r2SCAN+rVV10 gives the etch step (*O)3SiF + HF(g) → (*O)2SiF2 + *OH (HF breaking the Si-O back bond, with a neighbouring group of the surface as the proton's relay) on amorphous SiO2 terminated with free OH groups at 1.4 per nm² (at the Si that starts bonded to F at 1.58, O at 1.63, O at 1.63 and O at 1.65 Å, whose 1.63 Å bond breaks, 1.45 nm² cell) (remark: one patch of a glass that a learned potential made; one site of one small amorphous model; other bonds change too; the product has a lower form; the surface is metastable, as it has a lower form; charges from the smooth valence density) a combined Bader charge of the atoms originally in the gas phase, with the products still adsorbed of -0.16 e.